DFT results

Compound & Symmetry & Theory & E$_{g}$^dir − E$_{g}$ (DD-r2SCANH) [eV] \\
\hline
orthorhombic Li$_{2}$SiS$_{3}$ & Cmc2$_{1}$, No. 36 & DD-r²SCANH & 0.23 \\
Rb2Zn2O3 & P21/c & DD-r²SCANH with spin-orbit coupling & 0.00 \\
tetragonal MgAs$_{2}$ & I4$_{1}$22, No. 98 & DD-r²SCANH with spin-orbit coupling & 0.00 \\
triclinic Cd$_{2}$P$_{2}$O$_{7}$ & P-1, No. 2 & DD-r²SCANH with spin-orbit coupling & 0.38 \\
trigonal InSiTe$_{3}$ & P-31m, No. 162 & DD-r²SCANH with spin-orbit coupling & 0.37 \\
IrTaO4 & I41md & DD-r²SCANH with spin-orbit coupling & 0.02 \\
trigonal Sc$_{2}$O$_{2}$Se & P-3m1, No. 164 & DD-r²SCANH with spin-orbit coupling & 0.90 \\
orthorhombic TaTiGaO$_{6}$ & Pna2$_{1}$, No. 33 & DD-r²SCANH with spin-orbit coupling & 0.05 \\
AgZn2InS4 & I-42m & DD-r²SCANH with spin-orbit coupling & 0.00 \\
Th2S3-type Ti$_{2}$O$_{3}$ & - & DD-r²SCANH & 0.10 \\
orthorhombic TiSc$_{2}$O$_{5}$ & Pnma, No. 62 & DD-r²SCANH & 0.00 \\
LaBiO2I2 & P4mm & DD-r²SCANH with spin-orbit coupling & 0.21 \\
CaTiGe2O6 & P21/c & DD-r²SCANH with spin-orbit coupling & 0.00 \\
orthorhombic AlCdAsSe & Pmm2, No. 25 & DD-r²SCANH with spin-orbit coupling & 0.08 \\
orthorhombic MgCaBaP$_{2}$ & Cmc2$_{1}$, No. 36 & DD-r²SCANH with spin-orbit coupling & 0.21 \\
triclinic Mg$_{2}$Li$_{2}$Ge$_{5}$O$_{13}$ & P-1, No. 2 & DD-r²SCANH with spin-orbit coupling & 0.08 \\